Crystal	Space group	Method	Bulk elastic modulus [GPa]
ZnSrC2O6	R-3	MACE-MPA-0 (machine-learned potential)	83
Zn3Cr	I4/mmm	PET-OMat-S (machine-learned potential)	71